| compound | symmetry | case | method | computed min. direct gap [eV] |
|---|---|---|---|---|
| trigonal Ra₂ZnF₆ | P3̄m1, no. 164 | fixed Ba₂ZnF₆ cell | hybrid DFT (HSE06) | 8.024 |